hybrid DFT (HSE06) predicts that NiAl7 (Fm-3m) (remark: doubtful: it includes the strain energy of another functional's geometry) has a formation enthalpy of -0.11 eV atom⁻¹. vdW-DF2 predicts that AsIn3P2Te3Zn3 (Cm, monoclinic) has a mean atomic volume of 31.0 Å3/atom. DFT (r2SCAN) gives C2SiZr (R3m, rhombohedral) a direction-averaged hole mass mh (harmonic mean) of 0.820 m0. DFT (r2SCAN) gives LaAl2Si2 (P-3m1) a DOS near EF (about ±0.2 eV) of 0.363 states/eV per atom. PET-OMat-S (machine-learned potential) predicts that LaCo2In2B (P4/mmm) has a mean atomic volume of 17.6 Å3/atom. DFT (r2SCAN) gives ScYN2 (scandium yttrium nitride) (P4/nmm, tetragonal) (remark: without LO-TO splitting) a highest Γ-point phonon frequency of 632 cm^-1. LAK gives Mg3InN (magnesium indium nitride) (Pm-3m, cubic) a formation enthalpy of -0.36 eV atom⁻¹. SOGGA gives AsNbSi3Ta (Cm, monoclinic) a mean atomic volume of 16.1 Å3/atom. DFT (r2SCAN) gives the Ta-Al compound TaAl (P21/m, monoclinic) a total EPC strength λ of 0.466 and a 300 K electron mean free path of 6.711 nm. DFT (PBEsol) predicts that YBiSbInO6 (R3) (at 2 GPa) has a mean atomic volume of 14.7 Å3/atom. WC predicts that Cu2Ag2Zn (I4/mmm) has a DOS near EF (about ±0.2 eV) of 0.283 states/eV per atom. DFT (r2SCAN) predicts that CdHgSTe (Cm, monoclinic) (+2.4% shear deformation between [010] and [001]) (remark: without LO-TO splitting) has a highest Γ-point phonon frequency of 272 cm^-1. vdW-DF3-opt2 gives Nb2W3C2N3 (P3m1) a DOS near EF (about ±0.2 eV) of 0.210 states/eV per atom. DFT (PBEsol) predicts that CGeHf3 (Cmcm, orthorhombic) has a computed energy band gap of 0.00 eV. DFT-LDA gives O6PbSrTe (P312, trigonal) an electron effective mass of 0.40 m0. SevenNet-l3i5 (machine-learned potential) gives AgAsS4Zn (I-4, tetragonal) a GH of 14.54 GPa, an isotropic Young's modulus in the Voigt–Reuss–Hill (VRH) scheme of 37.14 GPa, an elastic stiffness c11 of 42.74 GPa, an elastic stiffness c12 of 21.54 GPa, an elastic stiffness c13 of 21.28 GPa and an elastic stiffness c33 of 37.19 GPa.